Simulation summary

V-Mn-Fe compound V₉Mn₈Fe₂ (R3̄m, No. 166), (0001) slab
functional: DFT (r2SCAN)
E_surf: 2.58 J/m²

K₁₆ZnO₂(CN₂)₇ (C2/m, No. 12)
functional: r2SCAN+rVV10
cell volume per atom: 17.8 Å³ per atom

potassium cobalt phosphide (KCo₂P₂) (I4/mmm, No. 139)
functional: DFT (r2SCAN)
bulk modulus B: 63 GPa

Cu3Al2 (I4/mmm), (110) surface
functional: DFT (r2SCAN)
WF: 4.67 eV